HSE06 gives a N atom occupying an O lattice site next to a Ge atom occupying a Si lattice site (NO–GeSi) in α-quartz SiO₂ (charge +1, spin 1, about C1 symmetry, nucleus: O with 2 Si at 1.58 to 1.63 Å, 2.65 Å from the atom with the most spin) a p-projected spin magnetization within the atom's PAW sphere of 0.027 electrons.